DFT results

When MoGeSi (space group Pmc2₁, orthorhombic) is calculated with PBEsol, the cell volume per atom is 14.7 Å3/atom.
When Nb₃Pt₂Al₇ (space group Fmmm, orthorhombic) (constrained to the Nb₃Ni₂Al₇ lattice) is calculated with PBEsol, the D(E) averaged from about 0.4 eV below to about 0.4 eV above EF is 0.677 states/eV per atom.
We ran PW91 on graphite (C) (space group P63/mmc) and found that its calculated band gap is 0.00 eV. In experiments on C (P63/mmc), the band gap is 0.0 eV (graphite, 0 K).
We ran r2SCAN on Al2NP (space group P3m1) and found that its cell volume per atom is 14.9 Å3/atom.
When AsTe (space group P63/mmc) (started as NiAs type) is calculated with r2SCAN, the formation energy from the elements is 0.26 eV/atom.
We ran PBE on MnAg₂Sn (space group Fm3̄m, cubic) and found that its density ρ is 8.599 g cm⁻³, its ⟨dNN⟩ is 2.901 Å, its unit cell dimension a is 6.700 Å and its average distance from the Ag site to its 8 nearest neighbors is 2.901 Å.
We ran CHGNet 0.3.0 (machine-learned potential) on an atomically thin sheet of WSeTe and found that its lowest optical-branch frequency at the BZ center (negative for an imaginary mode) is 95.70 cm^-1.
When TiMoC (space group P3m1, trigonal) is calculated with r2SCAN, the D(E) averaged from about 0.2 eV below to about 0.2 eV above EF is 0.458 states/eV per atom and the average Fermi velocity is 2.047 10⁵ m/s.
We ran PBEsol on PtNi3Si4 (space group Pm) (-1.5% biaxial strain in the (001) plane) and found that its largest Pt–ligand distance in the first coordination shell is 2.767 Å and its ε⊥ (normal to the (001) plane) is 1.556 %.
We ran WC on WMo6 (space group Fmmm) (-3% biaxial strain in the (010) plane) and found that its D(E) averaged from about 0.2 eV below to about 0.2 eV above EF is 0.575 states/eV per atom.
We ran HSE06@PBE on HfZrGe2O8 (space group C2/m) (+1% uniaxial strain along [010]) and found that its calculated minimum direct band gap is 3.093 eV.
When TmCoSn (space group Pnma, orthorhombic) is calculated with PBE, the formation energy from the elements is -0.48 eV/atom.
When InGa₄AlP₆ (space group P3m1, trigonal) is calculated with PBEsol, the cell volume per atom is 21.0 Å3/atom.
We ran SevenNet-l3i5 (machine-learned potential) on double perovskite MgBa₂TeO₆ and found that its shear modulus (VRH average) is 71.79 GPa, its E_VRH is 175.7 GPa, its elastic stiffness coefficient c11 is 176.6 GPa, its elastic stiffness coefficient c12 is 70.55 GPa, its elastic stiffness coefficient c44 is 87.97 GPa and its Poisson's ratio νH in the Hill approximation is 0.224.
When Hg₂Zn₃S₄Se (space group Imm2, orthorhombic) (+4.5% [100]/[010] shear strain) is calculated with PBEsol, the ⟨dNN⟩ is 2.388 Å, the minimum distance from S to its nearest neighbors is 2.338 Å and the largest S–ligand distance in the first coordination shell is 2.538 Å.
We ran r2SCAN on willemite-II Si3N4 (space group I-43d) (at 10 GPa) and found that its calculated band gap is 4.82 eV. As measured, Si3N4 (amorphous) at ambient pressure has a band gap of 5.0 eV (stoichiometric).
We ran PBEsol on Cd₂ZnSeTe₂ (space group P3m1, trigonal) and found that its formation energy from the elements is -0.43 eV/atom.
When NbMoN₂ (space group R3̄m, rhombohedral) is calculated with PBE, the cell volume per atom is 10.5 Å3/atom.
We ran PBE on In₂Y₃Al₃N₈ (space group Pm, monoclinic) and found that its CBM effective mass is 0.21 m₀.
When SiSn (space group P6₃mc, hexagonal) is calculated with r2SCAN (remark: doubtful: it includes the strain energy of another functional's geometry), the ΔE relative to Pmma is -369.4 meV/atom.
When lead zirconate titanate 50/50 (space group Pmm2, orthorhombic) (under biaxial strain of -1% in the (001) plane) is calculated with PBE, the cell volume per atom is 14.5 Å3/atom.
We ran LDA on LaAgGa₃ (space group I4̄m2, tetragonal) and found that its density ρ is 7.873 g cm⁻³, its ⟨dNN⟩ is 2.652 Å, its unit cell dimension a is 4.253 Å, its unit cell dimension c is 10.63 Å and its average distance from the Ag site to its 4 nearest neighbors is 2.567 Å.
We ran rVV10 on SnPt₂WS₈ (space group Cm, monoclinic) (remark: doubtful: the average over energy may be far from the value at the Fermi level itself, and can even change the other way) and found that its D(E) averaged from about 0.4 eV below to about 0.4 eV above EF is 0.275 states/eV per atom.
When ZnSnO₂ (space group P4mm, tetragonal) is calculated with SevenNet-l3i5+D3(BJ) (machine-learned potential), the formation energy from the elements is -1.17 eV/atom.
When an atomically thin sheet of SnZnTe₂ (under an in-plane biaxial strain of +1.5%) is calculated with PBEsol (remark: without LO-TO splitting), the top zone-centre optical mode is 206 cm^-1.
We ran SevenNet-l3i5 (machine-learned potential) on InAlSe₃ (space group P6₃/mmc, hexagonal) and found that its compression modulus is 59 GPa.
We ran PET-OMat-S (machine-learned potential) on Ga2AlN3 (space group R3) (+1.2% biaxial strain in the (0001) plane) and found that its cell volume per atom is 11.6 Å3/atom.
When α-CsSnI3 (space group Pm-3m) (+2% uniaxial strain along [001], other dimensions held) is calculated with HSE06, the calculated minimum direct band gap is 0.846 eV.
When SiGe (space group Pmma) (+0.5% biaxial strain in the (001) plane) is calculated with PBE, the calculated band gap is 0.28 eV. As measured, Si0.5Ge0.5 (alloy, amorphous) has an optical gap of 1.45 eV (film, hydrogenated a-Si,Ge:H, about 50 at.% Ge, glow discharge, Tauc plot).
When a sheet of HfPt2SSe5 (+2% uniaxial strain along a shortest lattice vector, other dimensions held) is calculated with PBE (remark: doubtful), the electron affinity is 4.76 eV.
We ran rSCAN on bismuth orthoniobate (space group Cmmm, orthorhombic) (remark: doubtful: it includes the strain energy of another functional's geometry) and found that its formation energy from the elements is -2.10 eV/atom.
We ran PBEsol on wurtzite indium monoantimonide and found that its energy difference ΔE with respect to the zincblende phase is 9.68 meV/atom.